Experiment gives unstrained Fe3Al (Fe3Al-type ordered, Fm-3m) a magnetic anisotropy constant of -0.008 MJ/m³ (298 K, K1, annealed, ordered). Experiment gives unstrained Fe3Al (Fm-3m) an ordered moment of 1.46 μB (for Fe, Fe II site, average). According to DFT (LDA), D03-ordered Fe3Al (+1.5% [110] uniaxial strain, lateral dimensions fixed) has a DOS within ~0.2 eV of EF of 1.113 states/eV per atom, an avg. Fermi velocity vF of 1.919 10⁵ m/s, an electron spin polarization in an energy window around EF of 2.27 %, a max. atomic spin moment ms of 2.205 μB, an E_MCA (positive: easy axis, negative: easy plane) of 0.010 meV per atom and a uniaxial magnetocrystalline anisotropy constant Ku (positive for easy axis) of 0.144 MJ/m³.